{"formula": "alpha-WC", "case": "spin polarization neglected", "xc": "r²SCAN", "volumetric mass density [g/cm³]": 15.61, "E_coh per atom [eV per atom]": 7.97, "D(EF) [per eV per atom]": 0.136, "measured": "WC (P-6m2): density 15.63 g/cm³ (given as specific gravity), cohesive energy 376 kcal/mol"}